Simulation summary

ordered GeTe0.5Se0.5 (Pm, #6) / HSE06 (remark: doubtful) / calculated VBM–CBM gap: 0.2 eV
SnBeS2 (Cm, #8), 2D form, 2 layers / PBE+D3 / calculated VBM–CBM gap: 1.6 eV
GaAl2P2As (Imm2, #44), (100)-oriented surface, 11.7 Å film / HSE06@PBE / calculated VBM–CBM gap: 1.8 eV
InGaS2 (P3m1), sheet, 4 layers / HSE06 / calculated VBM–CBM gap: 1.8 eV
BaSnS2 (P21/c, #14), (010)-oriented surface, 18.1 Å film / HSE06@PBE / calculated VBM–CBM gap: 2.5 eV [expt.: bulk BaSnS2 (monoclinic, P21/c): band gap = 2.4 eV]
ordered Sn0.5Ge0.5O2 (P-421m, #113), (100)-oriented surface, 7.0 Å film / HSE06 / calculated VBM–CBM gap: 3.1 eV
Ir5CoAl6 (Cmmm), (010) surface, 12.7 Å film / LDA / calculated VBM–CBM gap: 0.0 eV
elemental silicon (Si), (111)-oriented surface, 9.4 Å film, hydrogen-capped / PW91 / calculated VBM–CBM gap: 1.2 eV [expt.: bulk Si (Fd-3m): band gap = 1.17 eV (0 K)]
rutile tungsten(IV) oxide (P42/mnm, #136), (100)-oriented surface, 7.5 Å film / PBE / calculated VBM–CBM gap: 0.0 eV
Cs2Pt3S4 (Fmmm, #69) / PBE0@PBE / calculated VBM–CBM gap: 3.4 eV
SiPb (P63mc, #186) / PBE / calculated VBM–CBM gap: 0.0 eV
Si4SnGe3 (Fmm2) / HSE06 / calculated VBM–CBM gap: 0.8 eV